Simulation summary

compound & space group & case & experimental value & functional & result \\
\hline
CsK$_{4}$CuSb$_{2}$ & R$\bar{3}$m & - & - & r2SCAN+rVV10 & mean atomic volume 36.3 Å³/atom \\
MgV$_{8}$O$_{9}$ & C2/m & - & - & r2SCAN & calculated density 5.45 g/cm3; cohesive energy per atom 5.89 eV per atom \\
Fe2Os(CN)6 & P-31m & - & - & r2SCAN & calculated smallest valence-to-conduction band separation at the same k-point 1.02 eV \\
CsLuO2 & P4/nmm & - & - & r2SCANh & calculated band-gap energy 4.18 eV \\
NaBS$_{2}$O$_{8}$ & P222 & - & - & r2SCAN & mean atomic volume 11.9 Å³/atom \\
CrF$_{2}$ & P2$_{1}$/c & - & formation enthalpy -778 kJ/mol, or -2.69 eV/atom (298 K) & r2SCANh & E$_{form}$ -2.87 eV per atom \\
ZrO(CN$_{2}$) & Imm2 & - & - & rev-vdW-DF2 & calculated ΔE (lowest direct gap − fundamental gap, free-standing 1L) 0.46 eV; isolated-layer ionization energy IE (work function if metallic) 6.88 eV; ΔE$_{vac}$ across an isolated layer 1.02 eV; calculated band gap increase from bulk to freestanding monolayer 0.08 eV; 2D magnetization M$_{2D}$ of a freestanding layer 0 μB per nm² \\
IrBrF$_{5}$ & P$\bar{1}$ & - & - & r2SCAN & calculated density 4.96 g/cm3; cohesive energy per atom 3.21 eV per atom \\
Pb$_{3}$UO$_{6}$ & P2$_{1}$/c & - & - & r2SCAN+rVV10 & rigidity modulus 27 GPa; tensile modulus 73 GPa \\
SrLaMnO$_{4}$ & I4mm & double counting: following, kelvin: 600 & - & PBEsol+DMFT at 600 K, paramagnetic & calculated energy gap of the paramagnetic state from dynamical mean-field theory 0.5 eV; largest long-lived local moment along one axis in paramagnetic DMFT 3.9 Bohr magnetons; largest instantaneous local magnetic moment along one axis from DMFT 3.94 Bohr magnetons \\
Cs2Sr(O2)2 & Fddd & - & - & r2SCAN & mean atomic volume 22.8 Å³/atom \\
Rb$_{2}$TlCrF$_{6}$ & Fm$\bar{3}$m & - & - & r2SCAN+U & largest atom-resolved magnetic moment 2.41 Bohr magnetons; spontaneous magnetization 0.00 T; E(lowest non-FM order) − E(FM) 0.0 meV per magnetic atom \\
MnH₂P₂O₇ & C2/c, monoclinic & - & - & r2SCAN+U & E$_{form}$ -2.12 eV per atom \\
Ti$_{2}$CO & R$\bar{3}$m & - & - & PBE & calculated density 5.08 g/cm3; cohesive energy per atom 7.15 eV per atom; DOS(E$_{F}$) 0.43 per eV per atom \\
Cs$_{3}$IrO$_{5}$ & I4/mcm & - & - & r2SCAN & mean atomic volume 23.5 Å³/atom \\
SrIBr & Pnma & - & - & r2SCAN & K$_{0}$ 30 GPa \\
HgAs$_{2}$ & Pna2$_{1}$ & - & - & r2SCAN+rVV10 & calculated density 7.18 g/cm3; energy relative to competing phases 56 meV atom⁻¹; cohesive energy per atom 2.23 eV per atom \\
PtBe3 & I4/mmm & - & - & r2SCAN & E$_{form}$ -0.51 eV per atom \\
Y₂ThURu₄ & I4̄2m & - & - & PBE & magnetic moment per atom 0.00 μB per atom \\
double perovskite Pr$_{2}$CoTiO$_{6}$ & - & - & - & r2SCAN+U & mean atomic volume 12.2 Å³/atom \\
CaZnSi & P6$_{3}$/mmc & - & - & PBE & calculated band-gap energy 0.00 eV \\
TaMoS & P4/nmm & - & - & PBE & mean atomic volume 18.6 Å³/atom \\
TaRuSb & F$\bar{4}$3m & - & - & PBE & mean atomic volume 19.7 Å³/atom \\
NaI7O18 & P3 & - & - & HSE06 & calculated electronic band gap E$_{g}$ with SOC included 3.90 eV \\